Calculated properties

crystal; space group; case; theory; volume [Å³/atom]
trigonal K₂PtC₂; No. 164; +2% [11-20] uniaxial strain; DFT (PBE); 24.8